{"compound": "Al(CH3)3* → Al(CH3)2* + CH3* step on Al-terminated Al3Ta(110) already holding 8.6 CH3O* per nm²", "system": "surface cell area 1.4 nm²", "method": "rev-vdW-DF2", "remark": "this method puts whole depositions too far uphill; an adsorbed state may be short-lived; the surface itself rearranges; the layer rearranges into a higher form than its reference, and a lower one may exist; the layer has a lower arrangement that the search missed", "ΔEr (each adsorbed species calculated separately) [eV]": 0.11}
{"compound": "amorphous InGaZnO_x (In/Ga/Zn molar ratio 2/3/1)", "system": "O atom (neighbours Ga at 1.81 Å (which has 4 O), Ga at 1.85 Å (3 O), In at 2.24 Å (6 O); 3.26 Å from the defect) at an O vacancy (charge 0; the missing O was bonded to 1 In and 2 Ga; nearest metals Ga at 1.7 Å, Ga at 1.8 Å, In at 2.6 Å, In at 3.2 Å and Zn at 3.5 Å)", "method": "r2SCAN meta-GGA", "remark": "such values missed their lab check; a learned potential made the glass", "¹⁷O quadrupole coupling constant (C_Q) [MHz]": 5.65, "ηQ": 0.44}
{"compound": "single Co atom adsorbed on the Cu(110) surface at a biaxial tensile strain of 3%", "method": "r²SCAN+rVV10", "remark": "the adatom is metastable, as it's lower once it enters or rearranges the surface", "energy change on exchange with a surface atom [eV]": -0.075}
{"compound": "β-Ga2O3", "system": "beryllium at the gallium position paired with aluminum at the gallium position (BeGa–AlGa), charge +1, spin 1, on the Ga site with 4 O at a mean 1.84 Å and the Ga site with 6 O at a mean 2.00 Å, about C1 symmetry, nucleus: Al with 6 O at 1.89 to 2.00 Å, part of the defect, 4.58 Å from the atom with the most spin", "method": "r²SCAN on HSE06 geometries", "remark": "the isotropic part lacks core polarization", "a_iso(²⁷Al) [MHz]": -0.24, "axial part b of the aluminum-27 hyperfine interaction (A∥ = A_iso + 2b) [MHz]": 0.17}
{"compound": "α-MoTe2", "system": "germanium at the molybdenum position (GeMo)", "method": "r²SCAN+rVV10", "nearest-neighbour Ge–Te distance, charge state -2 [angstrom]": 2.69, "Δr(Ge) from the lattice site, q = -2 [angstrom]": 0.87}
{"compound": "hexagonal La2O3", "space_group": "P-3m1", "system": "Y on La's site next to Zr on La's site, in its lowest form at each charge", "method": "HSE06 hybrid DFT", "remark": "not checked against measurements", "shift of the defect formation energy on -1.5% hydrostatic volume change, q = +1, Fermi level pinned at the valence band maximum [meV]": -103, "shift of the defect formation energy on +1.5% hydrostatic volume change, q = +1, Fermi level pinned at the valence band maximum [meV]": 80, "change in defect formation energy at -2% biaxial strain in the (001) plane for charge state +1, with the Fermi level at the VBM [meV]": -416, "change in defect formation energy at +2% biaxial strain in the (001) plane for charge state +1, with the Fermi level at the VBM [meV]": 363, "formation enthalpy change of the defect in charge state +1 with uniaxial loading along [100] to -1% strain, preferred orientation, Fermi energy at the valence-band edge [meV]": -12, "formation enthalpy change of the defect in charge state +1 with uniaxial loading along [100] to +1% strain, preferred orientation, Fermi energy at the valence-band edge [meV]": 32}
{"compound": "IrCl(CO)2 + N2O → IrOCl(CO)2 + N2 (O transfer, gas phase)", "method": "ωB97M-V//ωB97X-D3(BJ)", "remark": "this method missed its lab check on activation energies; part of the path wasn't followed, so the barrier may be higher; strong spin-orbit coupling is left out; a far lower saddle may exist", "298 K activation enthalpy for the singlet channel measured from the separated-reactant asymptote [kJ/mol]": 84.7}
{"compound": "alpha-Al2O3", "system": "magnesium at the aluminum position paired with fluorine at the oxygen position (MgAl–FO), charge -1, spin 1/2, about C1 symmetry, nucleus: Al with 5 O at 1.83 to 2.04 Å, with the most spin", "method": "DD-PBE0 on HSE06 geometries", "remark": "this charge is never the stable one", "quadrupole coupling constant CQ(²⁷Al) [MHz]": -8.20, "net unpaired spin inside the atomic Voronoi polyhedron [electrons]": 0.299}
{"compound": "silicon vacancy near the interface of HfO2/SiO2 on the (110) surface of Si", "system": "interface 1: upper (110) face of Si next to SiO2, distance into Si: 2.8 Å, site coordination: 4 Si", "method": "HISS", "remark": "one site in one model; includes a wider rearrangement of the stack; not converged with the cell's size; the same calculation in HSE06 missed its lab check", "effective electron correlation energy, U_eff, of the defect in charge state +1 [eV]": -0.23}
{"compound": "amorphous In-Zn-O with In:Zn = 1:3", "system": "O atom (bonded to 1 In and 3 Zn; 3.52 Å from the defect) at interstitial H (charge -1; as a hydroxyl; nearest metals Zn at 2.5 Å, Zn at 2.6 Å, Zn at 2.7 Å, Zn at 2.7 Å and Zn at 2.8 Å)", "method": "HSE06 on r²SCAN geometries", "remark": "such values missed their lab check; a learned potential made the glass; it may ionize in a larger cell; metals trap two of the electrons, and in HSE06 such forms are almost never as stable as charge +1; includes a lasting rearrangement of the glass", "¹⁷O quadrupole coupling constant (C_Q) [MHz]": -1.81}
{"compound": "gaseous La(NCO)3", "system": "name: tris(isocyanato)lanthanum", "method": "G0W0@ωB97X-D3(BJ)//ωB97X-D3(BJ)", "remark": "not checked against measurements", "binding energy of occupied level 7, counted from the highest, with levels of like energy grouped [eV]": 26.7, "binding energy of occupied level 8, counted from the highest, with levels of like energy grouped [eV]": 27.3, "binding energy of occupied level 9, counted from the highest, with levels of like energy grouped [eV]": 28.0, "binding energy of occupied level 10, counted from the highest, with levels of like energy grouped [eV]": 28.4, "binding energy of occupied level 11, counted from the highest, with levels of like energy grouped [eV]": 33.4}
{"compound": "Nb4N3", "space_group": "I4/mmm", "system": "H bound to the N vacancy, lowest in energy of the symmetry-distinct N sites, H–Nb coordination number 6", "method": "r2SCAN meta-GGA", "remark": "rough, from a coarse k-mesh", "Ω_rel [Å^3]": -1.4}
{"compound": "2H-AlN", "system": "phosphorus at the aluminum position (PAl), charge -1, spin 1/2, about Cs symmetry, nucleus: Al with 4 N at 1.87 to 1.90 Å, 6.63 Å from the atom with the most spin, mean of 2 alike", "method": "DD-PBE0 on HSE06 geometries", "remark": "this charge is never the stable one", "quadrupole coupling constant CQ(²⁷Al) [MHz]": 2.03, "net unpaired spin inside the atomic Voronoi polyhedron [electrons]": 0.002}
{"compound": "ordered Hf0.5Zr0.5O2", "space_group": "Pc", "system": "tungsten at the hafnium position paired with aluminum at the hafnium position (WHf–AlHf), polar orthorhombic, Hf–Zr ordered on alternate (001) planes, defect charge -1, spin 1, roughly C1-symmetric", "method": "PBEsol on HSE06 geometries", "total spin population on the Al atoms [electrons]": 0.00, "total spin population on the Hf atoms [electrons]": 0.05, "total spin population on the O atoms [electrons]": 0.47, "total spin population on the W atoms [electrons]": 1.37, "total spin population on the Zr atoms [electrons]": 0.11}
{"compound": "am-InGaZnO4", "system": "In atom (with a share of the trapped electrons; neighbours O at 2.14, 2.18 and 2.33 Å; nearest metal Zn at 2.70 Å; 1.86 Å from the defect) at an O vacancy holding one H (charge -1; as H on metal; the missing O was bonded to 1 In, 1 Ga and 1 Zn; nearest metals Zn at 1.7 Å, In at 1.9 Å, Ga at 2.3 Å, Ga at 2.6 Å and Ga at 3.1 Å)", "method": "r2SCAN meta-GGA", "remark": "not checked against measurements; a learned potential made the glass; it may ionize in a larger cell; metals trap two of the electrons, and in HSE06 such forms are almost never as stable as charge +1; without the cell's charged background, about 0.2 eV higher per unit of positive charge; with the core hole its sign may differ", "ΔEB(In 1s, initial state) with respect to the pristine-film In average [eV]": -0.23, "In 1s binding energy shift without final-state effects, relative to the same atom in the absence of the defect [eV]": 0.03}
{"compound": "indium-doped cubic ZnS (space group F-43m), 1.56% Zn-site substitution, 4.0×10²⁰ cm⁻³", "system": "non-SOC calculation, ordered array of neutral impurities, host at its undoped r2SCAN lattice constants", "method": "TASK on r²SCAN geometries", "remark": "not checked against measurements", "impurity scattering potential for electrons (rms matrix element times cell volume) at q = 0.51 Å⁻¹ and 0.81 eV from the conduction band edge [eV Å³]": 72}
{"compound": "Zr", "space_group": "P63/mmc", "system": "iridium at an interstitial site (Ir_i)", "method": "optB86b-vdW on r²SCAN geometries", "remark": "not checked against measurements", "Ir defect formation energy (reference: elemental bulk Ir) [eV]": 0.22}
{"compound": "amorphous Al2O3 sandwiched between W(110) electrodes with 6.2 additional O atoms/nm²", "system": "Al atom (bonded to 4 O at 1.75 to 1.91 Å and 1 F at 1.81 Å; bonded to the added F; 3.0 Å into the amorphous Al2O3 from the electrode's outer plane) at F on O's site (1.8 Å into the amorphous Al2O3 from the electrode's outer plane) in a stack", "method": "r²SCAN ΔSCF", "remark": "atoms' shifts narrowly missed their lab check; one small model of the interface; the stack has a lower, rebuilt form; includes a wider rearrangement of the stack; atoms move off their sites; the shift's zero is unsure by a few tenths of an eV; the frozen core made Al's shifts 12% off in test molecules", "Al 2p core-level shift relative to the mean binding energy 3 to 5.5 Å from the metal in defect-free amorphous Al2O3 [eV]": -0.47}
{"compound": "HfO2 on Si(001)", "system": "Si atom (bonded to 1 O at 1.66 Å, 1 N at 1.73 Å and 2 Si at 2.33 to 2.37 Å; bonded to the added N; 0.6 Å into the Si from the interface) at a Si dangling bond (backed by two Si and one O) with added NH2 (charge 0; 0.4 Å into the amorphous HfO2 from the interface) in a stack", "method": "r²SCAN ΔSCF on HSE06 geometries", "remark": "atoms' shifts narrowly missed their lab check; one small model of the interface; the frozen core made Si's shifts 12% too large in test molecules", "ΔBE (Si 2p, same atom, with defect minus without) [eV]": 0.22}
{"compound": "rutile SnO2", "space_group": "P42/mnm", "system": "Sc on Sn's site, charge +1, spin 1, about C2v symmetry, nucleus: Sc with 6 O at 2.01 to 2.27 Å, part of the defect, 2.27 Å from the atom with the most spin", "method": "HSE06 hybrid DFT", "net unpaired spin inside the atomic Voronoi polyhedron [electrons]": -0.018, "s-projected spin magnetization within the atom's PAW sphere [electrons]": -0.002, "l = 1 component of the spin population in the atom's PAW sphere [electrons]": -0.004, "d-orbital spin population in the atom's PAW sphere [electrons]": -0.017}
{"compound": "NbAl3", "space_group": "I4/mmm", "system": "D022 structure, [100] tensile loading, all other stress components relaxed to zero", "method": "r2SCAN meta-GGA", "remark": "past the first instability in r2SCAN", "effective elastic modulus of the slowest sound wave at tensile strain ε = 15% [GPa]": 17.3}
{"compound": "reaction Sc(Me-amd)3(g) + 3 SiH2I2(g) → ScSi(s) + 2 SiHI3(g) + 4 C2H2(g) + 4 HCN(g) + 19/2 H2(g) + N2(g)", "system": "Me-amd: N,N'-dimethylacetamidinate", "method": "rev-vdW-DF2", "remark": "this method missed its lab check, putting depositions too far uphill", "ΔEel for the reaction [eV]": 20.63, "ΔG_rxn (200 °C, each gas at 1 bar) [eV]": 7.47, "ΔG_rxn (300 °C, each gas at 1 bar) [eV]": 5.22, "ΔG_rxn (400 °C, each gas at 1 bar) [eV]": 2.95}
{"compound": "CH3CH2I(ads) → CH3CHI(ads) + H(ads) on acetylacetonate-covered Mo(110) (2.3 ligands/nm²)", "system": "1.75 nm² cell, acac: acetylacetonate", "method": "harmonic transition-state theory on rev-vdW-DF2", "remark": "this method missed its lab check on clean surfaces' barriers; the layer has a lower arrangement that the search missed; any barrier to entering the layer is left out", "decadic logarithm of the reactive sticking coefficient at 300 °C in the absence of blocking by the layer": -3.7}
{"compound": "TaP", "space_group": "I41md", "system": "suspended (001)-oriented film, 1.14 nm in thickness,, non-symmetric slab, 8 layers of atoms, tantalum-terminated upper face decorated with ordered hydrogen adatoms at an areal density of 9 nm⁻²", "method": "r2SCAN meta-GGA", "remark": "not checked against measurements; for the clean film: magnetic here, unlike the bulk, perhaps spuriously", "adsorption energy per H atom relative to ½ H2 (negative = bound, no ZPE) [eV]": -1.06}
{"compound": "Si-doped 2H-MoSe2 (P63/mmc) with 2.08% of Se sites substituted (6.7×10²⁰ cm⁻³)", "system": "layered bulk, neutral dopants in a periodic supercell, undoped r2SCAN+rVV10 lattice parameters, without SOC", "method": "HSE06 on r²SCAN+rVV10 geometries", "remark": "not checked against measurements", "energy of the conduction valley at 0.25 of the way from K to H relative to the band edge in the undoped host [eV]": 0.170, "variation with doping of Ec − E_CBM for the valley at 0.25 of the way from K to H [eV]": -0.019, "energy depth of the K valence valley under the valence band edge, undoped host [eV]": 0.272, "Δ(E_VBM − E_K) of the valence valley at K on doping [eV]": -0.094}
{"compound": "amorphous In-Ga oxide (In:Ga = 3:1)", "system": "11 non-hydroxyl O atoms (those within 4 Å of the defect) at interstitial H (charge -1; as a hydroxyl; nearest metals Ga at 2.4 Å, In at 2.4 Å, In at 2.5 Å, In at 2.7 Å and In at 3.5 Å)", "method": "r2SCAN meta-GGA", "remark": "not checked against measurements; a learned potential made the glass; metals trap two of the electrons, and in HSE06 such forms are almost never as stable as charge +1; includes a lasting rearrangement of the glass; without the cell's charged background, about 0.2 eV higher per unit of positive charge", "initial-state contribution to the mean oxygen 1s binding-energy shift from the same atoms in the absence of the defect [eV]": -0.15}
{"compound": "MoSi2", "space_group": "I4/mmm", "system": "chlorine at an interstitial site (Cl_i), alternative low-energy site, Cl kicks out a host Si atom and occupies its site, coordinated by 5 Mo and 5 Si, 0.22 Å from the nearest ideal Si position, with host Si displaced off-lattice", "method": "r2SCAN meta-GGA", "shortest chlorine-molybdenum distance [angstrom]": 2.42, "shortest chlorine-silicon distance [angstrom]": 2.62}
{"compound": "homogeneous gas-phase ligand exchange Hf(N(CH3)2)4 + BCl3 → Hf(N(CH3)2)3Cl + BCl2N(CH3)2", "method": "PW6B95-D3(BJ)//ωB97X-D3(BJ)", "remark": "not checked against measurements", "enthalpy of the singlet transition state for step 2 of 2 relative to the separated reactants at 298 K [kJ/mol]": -157.6}
{"compound": "β-Si3N4", "space_group": "P63/m", "system": "vacancy of N next to interstitial H, on the N site with 3 Si neighbours at a mean 1.74 Å, net spin 1 μB at charge -1 and 0 μB at charge -2, in a metastable form at charge -2", "method": "DD-r²SCAN", "remark": "one charge is never the lowest (negative U); such barriers missed their lab check, and real ones can be far lower", "height of the crossing point above the initial-state minimum in the configuration coordinate diagram, electron capture at q = -1 [eV]": 0.31, "electron capture barrier from Marcus theory (initial charge state -1) [eV]": 0.28}
{"compound": "AbC BaC-stacked antiparallel heterobilayer of CdI2-type ZnBr2 (top) and PtSe2 (bottom)", "system": "atomic planes listed from the bottom, A/B/C for anions, layers strained to share one in-plane unit cell", "method": "r²SCAN+rVV10", "remark": "not checked against measurements", "theoretical energy gap [eV]": 1.61}
{"compound": "H-terminated Ge(111) (one H per surface Ge atom)", "system": "etch step (*Ge)3Ge(OH) + H2O(g) + NH3(g) → (*Ge)2Ge(OH)2 + *GeH + NH3(g) (H2O breaking the Ge-Ge back bond, with NH3 as the proton's relay), 1.25 nm² surface cell", "method": "r²SCAN+rVV10", "remark": "this method missed its lab check on barriers", "forward barrier from the adsorbed state [eV]": 2.44, "transition-state energy relative to the separated reactants [eV]": 1.52, "reverse barrier from the adsorbed products [eV]": 1.07}
{"compound": "polar o-Hf0.5Zr0.5O2 co-doped on the cation sublattice with Y (9.38%) and V (9.38%)", "system": "zero pressure, single Hf13Zr13Y3V3O64 SQS realization, uniform (no nucleation or domain walls) switching through the tetragonal phase", "method": "DFT (PBEsol)", "remark": "not checked against measurements; the polar phase is strongly distorted", "switching barrier Eb [meV per formula unit]": 29.1, "energy difference between the reversed and initial states at fixed dopant positions [meV per formula unit]": 8.8, "Psp (half the switching charge along c) [μC/cm2]": 37.8}